Computed values

hydroxylated α-cristobalite SiO₂(101) (single silanols, 4.9 OH/nm²), reaction O-AlMe(OiPr)* + NH3 → O-AlMe(NH2)* + iPrOH (co-reactant's ligand exchange; following O-H* + AlMe2(OiPr) → O-AlMe(OiPr)* + CH4; the grafted Al is bonded to one O and one OH of the surface), simulation cell of area 1.63 nm² / transition-state theory on HSE06-D3(BJ)//r2SCAN+rVV10 with a ωB97M-V cluster correction (remark: r2SCAN+rVV10 missed its lab check on barriers) / log10(r/s⁻¹) per free site from the gas at 1 Torr and 100 °C: 3.3 / log10(r/s⁻¹) per free site from the gas at 1 Torr and 200 °C: 3.0 / log10(r/s⁻¹) per free site from the gas at 1 Torr and 300 °C: 2.9 / log10(r/s⁻¹) per free site from the gas at 1 Torr and 400 °C: 2.8 / log10 surface reaction rate constant (s⁻¹, from the adsorbed state, 100 °C): 3.6 / log10 surface reaction rate constant (s⁻¹, from the adsorbed state, 200 °C): 5.3
otherwise H-covered Ge(001) with a (2×1) reconstruction, reaction GeH3CH3(g) → GeH2CH3* + H* (dissociative adsorption) at the two atoms of one dimer (bare Ge and bare Ge), surface supercell of 2.56 nm² / transition-state theory on RPBE//r2SCAN+rVV10 (remark: r2SCAN+rVV10 missed its lab check on barriers) / log10(rate/s⁻¹) per free site from the gas at 1 Torr, 300 °C: -4.7 / log10(rate/s⁻¹) per free site from the gas at 1 Torr, 400 °C: -3.7 / log10(rate/s⁻¹) per free site from the gas at 1 Torr, 500 °C: -3.0
Si(111), with one OH on each top Si atom, reaction O-H* + AlMe3 → O-AlMe2* + CH4 (first ligand exchange), 1.15 nm² cell / transition-state theory on rev-vdW-DF2//r2SCAN+rVV10 (remark: r2SCAN+rVV10 missed its lab check on barriers) / log10(r/s⁻¹) per free site from the gas at 1 Torr and 300 °C: 4.6 / log10(r/s⁻¹) per free site from the gas at 1 Torr and 400 °C: 3.8 / log10 surface reaction rate constant (s⁻¹, from the adsorbed state, 100 °C): 7.7 / log10 surface reaction rate constant (s⁻¹, from the adsorbed state, 200 °C): 8.8 / log10 surface reaction rate constant (s⁻¹, from the adsorbed state, 300 °C): 9.5 / log10 surface reaction rate constant (s⁻¹, from the adsorbed state, 400 °C): 10.0
amorphous Si₃N₄ functionalized with NH₂ (4.3/nm²) and NH (4.3/nm²), etch step (*N)3SiF + HF(g) → (*N)2SiF2 + *NH (HF breaking the Si-N back bond, with a neighbouring group of the surface as the proton's relay), Si site with initial bond lengths Si-F 1.60 Å and Si-N 1.73, 1.76, 1.78 Å, breaking the 1.78 Å bond, 1.16 nm² cell / transition-state theory on rev-vdW-DF2//r2SCAN+rVV10 (remark: r2SCAN+rVV10 missed its lab check on barriers; a higher saddle may lie on the way; its edge-sharing tetrahedra may be unusually reactive; one patch of a glass that a learned potential made; one site of one small amorphous model; the surface is metastable, as it has a lower form) / log10(r/s⁻¹) for barrier crossing per vacant site from the gas at 1 Torr and 250 °C: -4.0 / log10(r/s⁻¹) for barrier crossing per vacant site from the gas at 1 Torr and 600 °C: -1.6 / log10 of the elementary-step rate constant in s⁻¹ from the adsorbed state at T = 25 °C: -11.8 / log10 of the elementary-step rate constant in s⁻¹ from the adsorbed state at T = 250 °C: -1.7 / log10 of the elementary-step rate constant in s⁻¹ from the adsorbed state at T = 600 °C: 3.7
otherwise clean (101̄0)-oriented AlN surface, reaction H2O(g) + Cl* → OH* + HCl(g) (exchange with a surface group; the molecule's H atom bonds to the surface group's Cl atom, and the rest of the molecule stays on the surface) at a surface Al atom, H bonded to a neighbouring N, A = 1.23 nm² per cell / transition-state theory on RPBE//r2SCAN+rVV10 (remark: not checked against measurements; a barrierless path may exist; the products lie above the transition state; the saddle may be that of another motion) / log10(rate/s⁻¹) per free site from the gas at 1 Torr, 1100 °C: 1.0 / log10(rate/s⁻¹) per free site from the gas at 1 Torr, 1350 °C: 1.4 / log10(rate/s⁻¹) per free site from the gas at 1 Torr, 1600 °C: 1.7
amorphous HfOF2, ligand transfer F* + BCl3 → Cl* + BFCl2, which hands Cl to a top Hf atom (originally bonded to 6 F), 1.39 nm² cell / transition-state theory on r2SCAN+rVV10 (remark: this method missed its lab check on barriers; a lower path may exist; one site of one small amorphous model; the barrier may be largely the molecule's release from another site) / log10(rate/s⁻¹) per free site, from the gas at 1 Torr and 150 °C: 2.1 / log10(rate/s⁻¹) per free site, from the gas at 1 Torr and 250 °C: 1.9 / log10(rate/s⁻¹) per free site, from the gas at 1 Torr and 350 °C: 1.8 / log10 k_ads→TS (s⁻¹) at 150 °C, adsorbed state as reactant: 6.4 / log10 k_ads→TS (s⁻¹) at 250 °C, adsorbed state as reactant: 7.6 / log10 k_ads→TS (s⁻¹) at 350 °C, adsorbed state as reactant: 8.4
AlSb(110) surface without adsorbates, reaction PH3(g) → PH2* + H* (dissociative adsorption; PH2 goes to the Al atom and H to the Sb atom) at two bonded surface atoms (bare Al and bare Sb), surface supercell of 1.61 nm² / transition-state theory on rev-vdW-DF2//r2SCAN+rVV10 (remark: r2SCAN+rVV10 missed its lab check on barriers) / log10(rate/s⁻¹) per free site from the gas at 1 Torr, 400 °C: -0.1 / log10(rate/s⁻¹) per free site from the gas at 1 Torr, 550 °C: 0.5 / log10(rate/s⁻¹) per free site from the gas at 1 Torr, 700 °C: 0.9 / log10 k_ads→TS (k in s⁻¹) at 400 °C: 4.3 / log10 k_ads→TS (k in s⁻¹) at 550 °C: 5.9 / log10 k_ads→TS (k in s⁻¹) at 700 °C: 7.0
hydroxylated α-Al2O3(0001), with 15.3 bridging OH per nm², reaction O-AlH2(NEtMe2)* + H2O → O-AlH(OH)(NEtMe2)* + H2 (co-reactant's ligand exchange; following O-H* + AlH3(NEtMe2) → O-AlH2(NEtMe2)* + H2; the grafted Al is bonded to one O and one OH of the surface), 1.37 nm² cell / transition-state theory on RPBE//r2SCAN+rVV10 (remark: r2SCAN+rVV10 missed its lab check on barriers; other bonds change too) / log10(rate/s⁻¹) per free site from the gas at 1 Torr, 100 °C: -1.6 / log10(rate/s⁻¹) per free site from the gas at 1 Torr, 200 °C: -0.7 / log10(rate/s⁻¹) per free site from the gas at 1 Torr, 300 °C: 0.0 / log10(rate/s⁻¹) per free site from the gas at 1 Torr, 400 °C: 0.5 / log10 k_ads→TS (k in s⁻¹) at 100 °C: 6.8
dimerized Si₀.₅Ge₀.₅(100)-(2×1) with all dimer atoms singly capped by hydrogen, etch step (*Ge)(*Si)(*SiH)Ge(OH) + H2O(g) → (*Si)(*SiH)Ge(OH)2 + *GeH (H2O breaking the Ge-Ge back bond), initial d(Ge–O) = 1.81 Å, d(Ge–Si) = 2.40 and 2.47 Å, d(Ge–Ge) = 2.45 Å at the reacting Ge, cleaved bond 2.45 Å, cell area 1.22 nm² / transition-state theory on r2SCAN+rVV10 (remark: this method missed its lab check on barriers; one random arrangement of the alloy) / log10(r/s⁻¹) for barrier crossing per vacant site from the gas at 1 Torr and 25 °C: -18.4 / log10(r/s⁻¹) for barrier crossing per vacant site from the gas at 1 Torr and 250 °C: -9.9 / log10(r/s⁻¹) for barrier crossing per vacant site from the gas at 1 Torr and 600 °C: -5.2 / log10 of the elementary-step rate constant in s⁻¹ from the adsorbed state at T = 25 °C: -16.4 / log10 of the elementary-step rate constant in s⁻¹ from the adsorbed state at T = 250 °C: -4.7 / log10 of the elementary-step rate constant in s⁻¹ from the adsorbed state at T = 600 °C: 1.6
hydroxylated rutile SnO₂(110) with 4.7 terminal OH and 4.7 bridging OH per nm², reaction O-H* + Si2Cl6 → O-Si(SiCl3)Cl2* + HCl (first ligand exchange; SiCl3 = trichlorosilyl), surface supercell of 1.29 nm² / transition-state theory on RPBE//r2SCAN+rVV10 (remark: r2SCAN+rVV10 missed its lab check on barriers; a barrierless path may exist; sensitive to the slab's thickness) / log10(rate/s⁻¹) per free site from the gas at 1 Torr, 100 °C: -20.2 / log10(rate/s⁻¹) per free site from the gas at 1 Torr, 200 °C: -16.1 / log10(rate/s⁻¹) per free site from the gas at 1 Torr, 300 °C: -13.4 / log10(rate/s⁻¹) per free site from the gas at 1 Torr, 400 °C: -11.4
clean GaP(110), reaction SbH3(g) → SbH2* + H* (dissociative adsorption; SbH2 goes to the Ga atom and H to the P atom) at two bonded surface atoms (bare Ga and bare P), 1.25 nm² cell / transition-state theory on r2SCAN+rVV10 (remark: this method missed its lab check on barriers) / log10(r/s⁻¹) per free site from the gas at 1 Torr and 400 °C: 0.1 / log10(r/s⁻¹) per free site from the gas at 1 Torr and 550 °C: 0.7 / log10(r/s⁻¹) per free site from the gas at 1 Torr and 700 °C: 1.0 / log10 surface reaction rate constant (s⁻¹, from the adsorbed state, 400 °C): 5.7 / log10 surface reaction rate constant (s⁻¹, from the adsorbed state, 550 °C): 7.1 / log10 surface reaction rate constant (s⁻¹, from the adsorbed state, 700 °C): 8.0
α-MoO₃ (010), clean surface, ligand transfer O* + SOF2 → O-SOF* + F*, which hands F to a top Mo atom (originally bonded to 6 O), cell area 1.29 nm² / transition-state theory on ωB97M-V//r2SCAN+rVV10 (remark: not checked against measurements; the slab may be too thin) / log10(rate/s⁻¹) per free site, from the gas at 1 Torr and 150 °C: -20.8 / log10(rate/s⁻¹) per free site, from the gas at 1 Torr and 250 °C: -16.6 / log10(rate/s⁻¹) per free site, from the gas at 1 Torr and 350 °C: -13.7 / log10 k_ads→TS (s⁻¹) at 150 °C, adsorbed state as reactant: -12.1 / log10 k_ads→TS (s⁻¹) at 250 °C, adsorbed state as reactant: -7.5 / log10 k_ads→TS (s⁻¹) at 350 °C, adsorbed state as reactant: -4.4